{"formula": "Al2PAs", "sg": "R3m", "xc": "SevenNet-l3i5 (machine-learned potential)", "E_form [eV atom⁻¹]": -0.57}
{"formula": "W3N8", "sg": "#65", "case": "(100) biaxial strain, ε = +1%", "xc": "PBE", "N(E) within ~0.4 eV of EF [states/eV per atom]": 0.795, "elastic strain energy [meV/atom]": 3.464, "mean biaxial stress (tension positive) [GPa]": 4.571}
{"formula": "ordered Ba0.5Sr0.5Hf0.5Ti0.5O3", "sg": "#216", "xc": "LDA", "V/N [Å³/atom]": 12.8}
{"formula": "Fe3NiSi8", "sg": "#47", "xc": "PBEsol", "V/N [Å³/atom]": 12.7}
{"formula": "1T-SnSSe", "xc": "PBE+D3(BJ)", "remark": "doubtful", "V/N [Å³/atom]": 24.0}
{"formula": "Ir2Pd3", "sg": "#71", "case": "sheared by +3.6% between the [001] and [100] axes", "xc": "PBEsol", "N(E) within ~0.2 eV of EF [states/eV per atom]": 1.338, "elastic strain energy [meV/atom]": 4.714, "τ [GPa]": 2.923}
{"formula": "ordered Hg0.5Zn0.5", "sg": "#123", "xc": "PBE", "N(E) within ~0.2 eV of EF [states/eV per atom]": 0.302, "isotropic shear modulus μ (Hill approximation) [GPa]": 5.62, "VRH Young's modulus [GPa]": 16.17, "elastic stiffness constant C11 [GPa]": 43.98, "elastic stiffness constant C12 [GPa]": 37.22, "elastic stiffness constant C13 [GPa]": 38.06}
{"formula": "Li2SnN2", "sg": "P-3m1", "case": "+1% uniaxial strain along [0001]", "xc": "PBEsol", "elastic strain energy [meV/atom]": 0.457}